Simulation summary

Within PBE0-D3(BJ), the gas-phase reaction [AlCl2(SH)]2 → 2 AlCl2(SH) (remark: not checked against measurements) is found to have a dissociation enthalpy (T = 298 K) of 180.8 kJ/mol and a ΔS(298 K, 1 bar) for the reaction of 204 J/(mol K). Within DFT-r2SCAN, an O atom (bonded to 1 In, 1 Ga and 2 Zn; 3.34 Å from the defect) at interstitial H (charge +1; as a hydroxyl; nearest metals In at 2.6 Å, In at 2.6 Å, Ga at 2.8 Å, Zn at 3.1 Å and In at 3.1 Å) in amorphous InGaZnO4 of low density (5.53 g/cm³) (remark: not checked against measurements; a learned potential made the glass; includes a lasting rearrangement of the glass; without the cell's charged background, about 0.2 eV higher per unit of positive charge; with the core hole its sign may differ) is found to have an initial-state O 1s core-level binding energy shift relative to the O average in the defect-free film of 0.31 eV and an initial-state ΔBE(O 1s) vs. the same atom without the defect of -0.01 eV. the reaction SiHN(CH3)2* → N(CH3)2* + SiH* on Si-terminated tetragonal WSi2(112) was studied in harmonic transition-state theory on optB88-vdW//rev-vdW-DF2 (remark: the same calculation in rev-vdW-DF2 missed its lab check on barriers), where its log10 of the site-normalized backward rate constant in s⁻¹ at unit coverages, 300 °C equals 10.0. Within detailed balance with unit sticking on RPBE//rev-vdW-DF2, Ni/Si-terminated NiSi(111) with adsorbed CH2CCHCCH (remark: the same calculation in rev-vdW-DF2 missed its lab check on binding energies) is found to have a log10 of the desorption rate constant in s⁻¹ at 200 °C of -12.1, a log10 of the desorption rate constant in s⁻¹ at 300 °C of -6.5 and a log10 of the desorption rate constant in s⁻¹ at 400 °C of -2.6. An added Ag atom (bonded to 3 O at 2.18 to 2.35 Å and 1 Zn at 2.59 Å; 0.5 Å into the amorphous In3GaZn2O8 from the interface) at interstitial Ag (charge +1; 0.5 Å into the amorphous In3GaZn2O8 from the interface) in a stack of amorphous HfO2 on amorphous In3GaZn2O8 was studied in DFT-HSE06 (remark: one small model of the interface; includes a wider rearrangement of the stack; atoms move off their sites), where its silver partial atomic charge (IAO scheme, ground state) equals 0.73 e. Within r2SCAN-D4/SMD//B3LYP-D4 with 12 explicit outer waters, the aqueous equilibrium [AgI(H2O)] + I⁻ ⇌ [AgI2(H2O)]⁻ (remark: the same calculation in ωB97M-V/SMD missed its lab check; the method's mean absolute error on like measurements is 1.9 log units) is found to have a log10 of the stability constant at 25 °C of 5.3. An O atom (bonded to 2 In and 2 Zn; 3.87 Å from the defect) at interstitial H (charge -1; as a hydroxyl; nearest metals Zn at 2.3 Å, Zn at 2.4 Å, Zn at 2.5 Å, In at 2.8 Å and Zn at 3.0 Å) in a-InZnO (In:Zn = 1:2) was studied in DFT-r2SCAN (remark: not checked against measurements; a learned potential made the glass; metals trap two of the electrons, and in HSE06 such forms are almost never as stable as charge +1; without the cell's charged background, about 0.2 eV higher per unit of positive charge; with the core hole its sign may differ), where its initial-state O 1s core-level binding energy shift relative to the O average in the defect-free film equals 0.61 eV and its initial-state ΔBE(O 1s) vs. the same atom without the defect equals -0.15 eV. Within DFT-r2SCAN, amorphous In2O3 with one O atom replaced by N (charge +1, as N bonded to an O, with O bonded to In at 2.09 Å, In at 2.29 Å, and N bonded to In at 2.17 Å, In at 2.18 Å, In at 2.34 Å) (remark: a learned potential made the glass) is found to have a length of the O–N bond of 1.538 Å, a highest harmonic vibrational frequency of the defect atoms (host fixed) of 722 cm-1, a Bader charge of that O of -0.90 e and a Bader charge of that N of -0.86 e. Within DFT-r2SCAN, P segregated to the Σ3 (111)[1-10] symmetric tilt GB in body-centred cubic Mo (solute coverage 1.45 atoms/nm²) (remark: this method missed its lab check) is found to have a segregation energy at the most stable site, relative to the most stable site in bulk Mo (negative = bound) of -1.83 eV. Within LAK on r2SCAN geometries, an O atom (neighbours Ga at 1.83 Å (which has 4 O), Ga at 1.84 Å (4 O), Ga at 1.89 Å (3 O); 2.89 Å from the defect) at an O vacancy (charge +1; the missing O was bonded to 3 Ga; nearest metals Ga at 1.8 Å, Ga at 1.8 Å, Ga at 2.8 Å, Ga at 3.1 Å and Ga at 3.6 Å) in am-Ga2O3 (remark: not checked against measurements; a learned potential made the glass; this form is never the stable one in HSE06) is found to have a Fermi contact coupling A_iso of ¹⁷O of -84.0 MHz, a smallest-magnitude principal component of the oxygen-17 hyperfine interaction of -75.0 MHz, an intermediate-magnitude principal value of the ¹⁷O hyperfine tensor of -75.0 MHz and a largest-magnitude ¹⁷O A-tensor principal component of -102 MHz. gaseous SiPhCl3 (name: trichloro(phenyl)silane) was studied in binary-encounter-Bethe (BEB) theory on Hartree-Fock orbitals with an ωB97M-V threshold (remark: not checked against measurements), where its rate coefficient for ionization by electron impact (Maxwell–Boltzmann distribution, k_BT_e = 2 eV) equals 4.7e-16 m³/s, its rate coefficient for ionization by electron impact (Maxwell–Boltzmann distribution, k_BT_e = 3 eV) equals 4e-15 m³/s, its rate coefficient for ionization by electron impact (Maxwell–Boltzmann distribution, k_BT_e = 5 eV) equals 2.8e-14 m³/s and its rate coefficient for ionization by electron impact (Maxwell–Boltzmann distribution, k_BT_e = 10 eV) equals 1.5e-13 m³/s. Within r2SCAN-D4//ωB97X-D3(BJ), the gas-phase dissociative electron attachment e⁻ + PbMe2 → PbMe + CH3⁻ (remark: not checked against measurements) is found to have a 0 K thermochemical limit for the reaction of 1.82 eV.